Calculated properties

We ran LDA on a sheet of SnGeSeTe (-1.6% uniaxial strain in its plane, at right angles to a shortest lattice vector) (remark: doubtful) and found that its electron affinity is 3.49 eV. We ran HSE06@PBE on a 2D sheet of W2MoS5Se (remark: doubtful) and found that its electron affinity is 3.48 eV. When a 2D sheet of copper(I) bromide is calculated with GGA-PBEsol, the electron affinity is 3.60 eV. We ran LDA on a 2D sheet of GST124 and found that its electron affinity is 4.32 eV. We ran r²SCAN on a 2D sheet of germanium telluride and found that its electron affinity is 3.42 eV. When a sheet of Mo2SSe3 (+0.8% uniaxial strain along a shortest lattice vector) is calculated with GGA-PBE (remark: doubtful), the electron affinity is 3.87 eV. When a sheet of B2PN (-1.6% uniaxial strain along a shortest lattice vector) is calculated with LAK, the electron affinity is 2.88 eV. We ran GGA-PBE on a 2D sheet of chromium sulfide bromide (in-plane uniaxial ε = +2.4%, ⊥ shortest lattice translation) and found that its electron affinity is 5.54 eV.